Computed values

Within r2SCAN ΔSCF on r2SCAN+rVV10 geometries, an F atom (in F5Mo; bonded to Mo; accepting an H bond from O; one of 4 alike) of the adsorbed product of the step O-H* + MoF6 → O-MoF5* + HF on hydroxylated α-Al2O3(0001), with 15.3 bridging OH per nm² (coverage 0.73 per nm²) (remark: its lab check passed, but had no case like this; the product may have lower forms; less sure, as electrons probably drifted into a level that the hole pulls down) is found to have a F 1s binding energy (referenced to the vacuum level of the adsorbate-free surface, calibrated to one measured line) of 689.87 eV. Within PBEsol ΔSCF on r2SCAN+rVV10 geometries, an F atom (bonded to Si; accepting an H bond from O; one of 2 alike) of intact adsorbed SiF4 on amorphous HfO2 with 6.7 OH per nm² (coverage 0.84 per nm²) (remark: its lab check passed, but had no case like this; one small patch, and a learned potential made the glass) is found to have a F 1s binding energy (referenced to the vacuum level of the adsorbate-free surface, calibrated to one measured line) of 689.89 eV.